Simulation summary

Formula & Symmetry & Theory & Remark & ΔH$_f$ [eV per atom] \\
\hline
rhombohedral Cd1 F6 Rh1 & R$\bar{3}$ & LDA & doubtful: it includes the strain energy of another functional's geometry & -1.89 \\
Al3NP2 & P3m1 & PBEsol & - & -0.59 \\